Benchmark for stannite Cu2MgSnSe4

Lattice constant c
- calculated, DFT-PBEsol: 11.34 Å
- calculated, DFT-r2SCAN: 11.42 Å
- expt.: 11.435 Å (tetragonal)

Density
- calculated, HSEsol: 5.18 g/cm³
- calculated, DFT-PBEsol: 5.135 g/cm³
- calculated, r²SCAN+rVV10: 5.13 g/cm³
- calculated, r²SCANh: 5.08 g/cm³
- calculated, DFT-r2SCAN: 5.07 g/cm³
- calculated, DFT-HSE06: 5.01 g/cm³
- expt.: 5.197 g/cm³ (tetragonal, polycrystal, calculated from X-ray cell)
- expt.: 5.188 g/cm³ (tetragonal, directly measured density)

Lattice constant a
- calculated, DFT-r2SCAN: 5.799 Å
- calculated, DFT-PBEsol: 5.771 Å
- expt.: 5.721 Å (tetragonal)